P4mm BaTiO3(001) ferroelectric capacitor with SrO-terminated SrIrO3(001) top and bottom electrodes in short circuit, 17-cation-layer film, TiO2 termination, SrIrO3 (cubic perovskite) strained to the film lattice, abrupt monodomain model
functional: RPBE on r2SCAN+rVV10 geometries
remark: the same calculation in r2SCAN+rVV10 missed its lab check; a band edge may be pinned at the Fermi level; includes any change in the interface's bonding
change in electron Schottky barrier height on polarization reversal (P away from minus toward the electrode): 0.59 eV

wurtzite-type Al0.67Sc0.33N(0001) capacitor with Ti-terminated TiN(111) electrodes at zero bias, thickness = 12 cation planes, lower-concentration cation in ordered zigzag chains, misfit strain applied to the rock-salt TiN electrodes, abrupt interfaces and a single domain assumed
functional: PBEsol on r2SCAN+rVV10 geometries
remark: the same calculation in r2SCAN+rVV10 missed its lab check; the electrode is strained by up to 5.6%; includes any change in the interface's bonding
change in electron Schottky barrier height on polarization reversal (P away from minus toward the electrode): -0.95 eV

polar Pca2_1 Hf0.5Zr0.5O2(111) slab between the (0001) faces of two ruthenium electrodes shorted together, 6 cation planes thick, ordered alloy, hcp Ru strained to fit the film, abrupt single-domain model, polarization counted from cubic fluorite, with W in place of all the outermost cations and 1 O added for each outermost cation at its top interface, at the top electrode
functional: TASK on r2SCAN+rVV10 geometries
remark: the same calculation in r2SCAN+rVV10 missed its lab check; includes any change in the interface's bonding
change in electron Schottky barrier height on polarization reversal (P away from minus toward the electrode): 0.47 eV

wurtzite-type AlN(0001) capacitor with Ta-terminated TaC(111) electrodes at zero bias, film: 8 cation layers, single domain, electrodes: cubic (B1) TaC strained to film, interfaces: abrupt
functional: LDA on r2SCAN+rVV10 geometries
remark: the same calculation in r2SCAN+rVV10 missed its lab check; includes any change in the interface's bonding
change in electron Schottky barrier height on polarization reversal (P away from minus toward the electrode): 0.78 eV

a shorted capacitor of wurtzite Al0.86Sc0.14N (0001) between Ru(0001) electrodes, 8 cation planes thick, ordered alloy with zigzag chains of the rarer cation, hcp Ru strained to fit the film, abrupt single-domain model
functional: PBEsol with a finer k-mesh on r2SCAN+rVV10 geometries
remark: the same calculation in r2SCAN+rVV10 missed its lab check; includes any change in the interface's bonding
change in electron Schottky barrier height on polarization reversal (P away from minus toward the electrode): -0.31 eV

short-circuited Ir/o-HfO2/Ir heterostructure (polar Pca2_1 phase, all layers (111)-oriented), film: 6 cation layers, single domain, electrodes: FCC Ir strained to film, interfaces: abrupt, polarization reference: cubic fluorite
functional: RPBE on r2SCAN+rVV10 geometries
remark: the same calculation in r2SCAN+rVV10 missed its lab check; includes any change in the interface's bonding
change in electron Schottky barrier height on polarization reversal (P away from minus toward the electrode): -0.13 eV

P4mm PbTiO3(001) ferroelectric capacitor with RuO2-terminated SrRuO3(001) top and bottom electrodes in short circuit, 17-cation-layer film, PbO termination, SrRuO3 (cubic perovskite) strained to the film lattice, abrupt monodomain model
functional: RPBE on r2SCAN+rVV10 geometries
remark: the same calculation in r2SCAN+rVV10 missed its lab check; a band edge is near the Fermi level in r2SCAN+rVV10, so carriers may spill into the film; includes any change in the interface's bonding
change in electron Schottky barrier height on polarization reversal (P away from minus toward the electrode): 1.22 eV

shorted metal-ferroelectric-metal structure of Pca2_1 HfO2(001) with Mo-terminated MoN(0001) as top and bottom electrodes, film: 8 cation layers, single domain, electrodes: NiAs-type MoN strained to film, interfaces: abrupt, polarization reference: cubic fluorite
functional: spin-polarized r2SCAN+rVV10 on geometries relaxed without spin
remark: the same calculation in r2SCAN+rVV10 missed its lab check; the electrode is strained by up to 5.7%; includes any change in the interface's bonding
change in electron Schottky barrier height on polarization reversal (P away from minus toward the electrode): -0.46 eV

short-circuited Pd(110)/wurtzite AlN(0001)/Pd(110) capacitor, 8-cation-layer film, fcc Pd electrodes strained to the film's lattice, monodomain, sharp interfaces
functional: TASK on r2SCAN+rVV10 geometries
remark: the same calculation in r2SCAN+rVV10 missed its lab check; includes any change in the interface's bonding
change in electron Schottky barrier height on polarization reversal (P away from minus toward the electrode): 0.98 eV

polar Pca2_1 Hf0.5Zr0.5O2(001) slab between the (110) faces of two tungsten electrodes shorted together, 8 cation planes thick, ordered alloy, bcc W strained to fit the film, abrupt single-domain model, polarization counted from cubic fluorite, with Ta in place of all the outermost cations and 1/2 O added for each outermost cation at its top interface, at the top electrode
functional: TASK on r2SCAN+rVV10 geometries
remark: the same calculation in r2SCAN+rVV10 missed its lab check; includes any change in the interface's bonding
change in electron Schottky barrier height on polarization reversal (P away from minus toward the electrode): 0.82 eV

short-circuited Au(111)/wurtzite Al0.67Sc0.33N(0001)/Au(111) capacitor, thickness 8 cation planes, cation-ordered alloy (zigzag chains of the less abundant cation), fcc-Au strained in plane to the ferroelectric, atomically sharp interfaces, monodomain
functional: TASK on r2SCAN+rVV10 geometries
remark: the same calculation in r2SCAN+rVV10 missed its lab check; an electrode reconstructed; includes any change in the interface's bonding
change in electron Schottky barrier height on polarization reversal (P away from minus toward the electrode): 0.86 eV

P4mm BaTiO3(001) ferroelectric capacitor with SrO-terminated SrRuO3(001) top and bottom electrodes in short circuit, 17 cation planes thick, ending in TiO2, cubic perovskite SrRuO3 strained to fit the film, abrupt single-domain model, with Hf in place of all the outermost cations at its top interface, at the bottom electrode
functional: r2SCAN+rVV10
remark: this method missed its lab check; includes any change in the interface's bonding
change in electron Schottky barrier height on polarization reversal (P away from minus toward the electrode): 0.80 eV
change in electron Schottky barrier height on polarization reversal, scaled to a thick film (P away from minus toward the electrode): 1.20 eV
effective electrode screening length (λ_eff): 0.154 Å

short-circuited Ag(111)/wurtzite AlN(0001)/Ag(111) capacitor, 8-cation-layer film, fcc Ag electrodes strained to the film's lattice, monodomain, sharp interfaces
functional: PBEsol with a finer k-mesh on r2SCAN+rVV10 geometries
remark: the same calculation in r2SCAN+rVV10 missed its lab check; the electrode is strained by up to 5.3%; an electrode reconstructed; includes any change in the interface's bonding
change in electron Schottky barrier height on polarization reversal (P away from minus toward the electrode): 1.16 eV

short-circuited Pt(111)/wurtzite Al0.67Sc0.33N(0001)/Pt(111) capacitor, 8 cation planes thick, ordered alloy with zigzag chains of the rarer cation, fcc Pt strained to fit the film, abrupt single-domain model, with 1/3 N added for each outermost cation at its top interface, at the bottom electrode
functional: PBEsol on r2SCAN+rVV10 geometries
remark: the same calculation in r2SCAN+rVV10 missed its lab check; includes any change in the interface's bonding
change in electron Schottky barrier height on polarization reversal (P away from minus toward the electrode): -0.29 eV

short-circuited Cu(111)/wurtzite Al0.86Sc0.14N(0001)/Cu(111) capacitor, thickness 8 cation planes, cation-ordered alloy (zigzag chains of the less abundant cation), fcc-Cu strained in plane to the ferroelectric, atomically sharp interfaces, monodomain
functional: RPBE on r2SCAN+rVV10 geometries
remark: the same calculation in r2SCAN+rVV10 missed its lab check; includes any change in the interface's bonding
change in electron Schottky barrier height on polarization reversal (P away from minus toward the electrode): 0.09 eV

short-circuited Rh(111)/wurtzite AlN(0001)/Rh(111) capacitor, 8-cation-layer film, fcc Rh electrodes strained to the film's lattice, monodomain, sharp interfaces
functional: LDA on r2SCAN+rVV10 geometries
remark: the same calculation in r2SCAN+rVV10 missed its lab check; includes any change in the interface's bonding
change in electron Schottky barrier height on polarization reversal (P away from minus toward the electrode): 0.07 eV